HfBa6O8 [Fm-3m], neutral interstitial Ar atom, 30-atom cell, from the pure elements | DFT-PBEsol | formation energy: 0.28 eV
Co7Ti [Fm-3m], neutral Ti-site vacancy, 32-atom cell, Ti-rich | DFT-r2SCAN (remark: doubtful) | formation energy: 2.28 eV
Cs2TeCl4Br2 [I4/mmm], neutral Br-on-Cl antisite defect, 36-atom cell, from the pure elements | DFT-HSE06 | formation energy: 0.25 eV
Al5IrTi [P4/mmm], neutral Al-site vacancy (12-fold site), 28-atom cell, from the pure elements | DFT (LDA) (remark: doubtful: it includes the strain energy of another functional's geometry) | formation energy: 1.68 eV
MnCa3N3 [Cmcm], neutral Mn-site vacancy, 56-atom cell, from the pure elements | DFT-PBEsol | formation energy: 4.38 eV
CuIr3 [P4/mmm], neutral Cu-site vacancy, 32-atom cell, Cu-rich | DFT-HSE06 (remark: doubtful: it includes the strain energy of another functional's geometry) | formation energy: 1.99 eV
TiZrSe3Te [P3m1], neutral Te-on-Ti antisite defect, 54-atom cell, from the pure elements | PET-MAD-S 1.6 (machine-learned potential) (remark: doubtful: it includes the strain energy of another functional's geometry) | formation energy: 3.77 eV
WCoYNaO6 [P21], neutral Y-site vacancy, 40-atom cell, from the pure elements | r2SCAN+rVV10 (remark: doubtful: it includes the strain energy of another functional's geometry) | formation energy: 10.44 eV
Y2Ir3Ga [P63/mmc], neutral Y vacancy, 36-atom cell, from the pure elements | DFT-PBEsol | formation energy: 3.48 eV
Hf3GeO8 [P2/m], neutral Hf-site vacancy (site 2 of 2), 24-atom cell, from the pure elements | DFT-r2SCAN | formation energy: 17.81 eV
Ga3Cu4AgY2 [P-4m2], neutral Ga-on-Y antisite defect, 30-atom cell, from the pure elements | PET-OMat-S (machine-learned potential) | formation energy: 2.75 eV
Ir6Ti2B [P4/mmm], neutral Ir-on-Ti antisite defect, 36-atom cell, from the pure elements | DFT-HSE06 (remark: doubtful: it includes the strain energy of another functional's geometry) | formation energy: 5.64 eV
Chevrel-phase Mo6YS8, neutral Y self-interstitial, 30-atom cell, from the pure elements | DFT-r2SCAN | formation energy: -1.10 eV
MgLaSb2 [P4/nmm], neutral Sb vacancy (8-fold site), 64-atom cell, from the pure elements | MACE-MPA-0 (machine-learned potential) | formation energy: 1.80 eV
Hg2Cd4S3Te3 [P1], neutral Te-on-Cd antisite defect (site 2 of 4), 24-atom cell, from the pure elements | TPSS (remark: doubtful: it includes the strain energy of another functional's geometry) | formation energy: 2.41 eV
ZnPdLaGe2 [I-4m2], neutral Zn-on-Pd antisite defect, 25-atom cell, from the pure elements | r2SCAN+SOC (remark: doubtful: it includes the strain energy of another functional's geometry) | formation energy: 1.13 eV
SnAuAg [F-43m], neutral Au-site vacancy, 24-atom cell, from the pure elements | DFT-r2SCAN | formation energy: 0.91 eV
Zn2CaNa2O4 [C2/m], neutral interstitial Li atom, 27-atom cell, from the pure elements | PBEsol+D3(BJ) (remark: doubtful: it includes the strain energy of another functional's geometry) | formation energy: 0.02 eV
MoTi7C4 [R3m], neutral Ti self-interstitial, 24-atom cell, from the pure elements | DFT-PBEsol | formation energy: 4.36 eV
Cu5Pd4 [Immm], neutral Cu-site vacancy (next to 8 Cu and 4 Pd), 27-atom cell, Cu-rich | DFT-HSE06 (remark: doubtful: it includes the strain energy of another functional's geometry) | formation energy: 1.21 eV
Ta3Nb2TiC6 [P1], neutral C interstitial, 24-atom cell, from the pure elements | DFT-HSE06 (remark: doubtful: it includes the strain energy of another functional's geometry) | formation energy: 5.26 eV
SrAg2Te2 [I4/mmm], neutral Ag-on-Sr antisite, 25-atom cell, from the pure elements | DFT-r2SCAN | formation energy: 4.57 eV
SrCa5Zn6 [C2/m], neutral Ca vacancy (site 3 of 3), 36-atom cell, from the pure elements | MACE-MPA-0 (machine-learned potential) | formation energy: 1.61 eV
Cd3AgPS6 [Cc], neutral Cd self-interstitial, 44-atom cell, from the pure elements | DFT-PBEsol | formation energy: 1.03 eV